Calculated properties

Crystal, Symmetry, Theory, Reflectance at 589 nm [%], 589 nm refractive index, Optical extinction coefficient at a wavelength of 589 nm, 193 nm refractive index, Optical extinction coefficient at a wavelength of 193 nm
MnP-type IrSi, "Pnma, no. 62", DFT-PBEsol, 38.92, 3.983, 1.119, 2.783, 2.291